Simulation summary

- HgZn2S3 [P3m1]: r2SCAN meta-GGA conduction-band effective mass 0.15 m₀
- S$_{2}$Se$_{2}$VW, nanosheet: r2SCAN meta-GGA density of states within about 0.2 eV of the Fermi energy 0.515 states/eV per atom
- ordered WNbSe$_{3.5}$Te$_{0.5}$ [P3m1]: GFN1-xTB (tight binding) density of states within about 0.4 eV of the Fermi energy 0.566 states/eV per atom, modulus of rigidity (Hill average) 24.79 GPa, Young's modulus E in the Hill approximation 65.10 GPa, C$_{11}$ 117.1 GPa, C$_{12}$ 27.17 GPa, C$_{13}$ 25.17 GPa
- Hf$_{2}$Se$_{4}$Te$_{2}$Zr [C2/m], under biaxial strain of +4.5% in the (100) plane: DFT (PBE) (remark: doubtful) density of states within about 0.2 eV of the Fermi energy 0.084 states/eV per atom
- ordered In$_{0.5}$Al$_{0.5}$P$_{0.5}$As$_{0.5}$ [Pmm2], +2% [100] uniaxial strain: DFT (PBEsol) hole effective mass (harmonic mean over directions) 0.176 m₀, strain energy 2.736 meV atom⁻¹, longitudinal stress in uniaxial tension (+) or compression (−) 1.828 GPa
- C$_{2}$HfSi [P6$_{3}$mc], under biaxial strain of +1.6% in the (0001) plane: DFT (PBEsol) calculated min. direct gap 1.076 eV
- niobium tungsten silicide (NbWSi$_{4}$) [C2/m], under biaxial strain of +0.75% in the (100) plane: DFT (PBE) volume 14.4 Å^3/atom
- Ti2Nb2VN5 [I4mm], -1% biaxial strain in the (100) plane: DFT (PBEsol) density of states within about 0.2 eV of the Fermi energy 0.506 states/eV per atom, mean in-plane stress σ$_{∥}$ (positive = tensile) -5.457 GPa
- calcium zirconium lead oxide (Ca$_{2}$ZrPbO$_{6}$) [P4/mmm]: DFT-LDA elastic-constant Debye temperature T$_{D}$ 488.9 K
- cubic PbHfO3 [Pm-3m]: DFT (PBE) lattice parameter a 4.153 Å, ρ$_{calc}$ 10.06 g/cm3, mean nearest-neighbour (NN) spacing 2.248 Å
- Cd₂SeSO₆ [Pm], constrained to the Pb₂SeSO₆ lattice: HSE06@PBE calculated band gap E$_{g}$ 3.19 eV
- zinc-blende AlAs [F-43m], +1% biaxial strain in the (001) plane, other dimensions held: DFT (PBE) hole effective mass (harmonic mean over directions) 0.215 m₀, strain energy 2.128 meV atom⁻¹, mean in-plane stress σ$_{∥}$ (positive = tensile) 1.465 GPa